## bare (001) surface of monoclinic HfO2, F atom (bonded to W; one of 2 alike) of intact adsorbed WF6, adsorbate coverage of 0.95 per nm²
HSE06 ΔSCF on r2SCAN+rVV10 geometries results
remark: not checked against measurements; the surface is metastable, as it has a lower form; at best metastable, as a reacted form is lower; a bond of the surface opens; less sure, as electrons probably drifted into a level that the hole pulls down
core-level F 1s binding-energy shift (relative to F bonded to W in gaseous WF6): -1.40 eV